Calculated properties

We ran MS1 on InAu₃Sn (Pmmn, orthorhombic) and found that its DOS near EF (about ±0.2 eV) is 0.403 states/eV per atom.
When the (100) surface of Cu₈P (I4/mmm, tetragonal) (7.6 Å slab) is calculated with LDA, the DOS near EF (about ±0.2 eV) is 0.241 states/eV per atom.
We ran HSE06 on the (110) surface of GaGe₂Sb (I-42d, tetragonal) (8.4 Å slab) and found that its DOS near EF (about ±0.2 eV) is 0.054 states/eV per atom.
We ran LDA on the (101) surface of Y3Ru2Ni (P4/mmm) (9.6 Å film) and found that its DOS near EF (about ±0.2 eV) is 0.729 states/eV per atom.
We ran PBEsol on the (110) surface of La₂AsTe (P4/mmm, tetragonal) (15.6 Å slab) (remark: doubtful) and found that its DOS near EF (about ±0.2 eV) is 0.439 states/eV per atom.
We ran r2SCAN on the (101) surface of Y2ScRh3 (P4/mmm) (9.4 Å film) (remark: doubtful) and found that its DOS near EF (about ±0.2 eV) is 0.525 states/eV per atom.
We ran PBEsol on the (11-20) surface of BaNi₃ (R-3m, rhombohedral) (4.1 Å slab) and found that its DOS near EF (about ±0.2 eV) is 1.735 states/eV per atom, its degree of spin polarisation around EF is -60.45 % and its maximum spin magnetic moment on a single atom is 0.505 μB.
We ran r2SCAN+SOC on the (110) surface of ZrPtIn (F-43m, cubic) (6.7 Å slab) and found that its DOS near EF (about ±0.2 eV) is 1.205 states/eV per atom.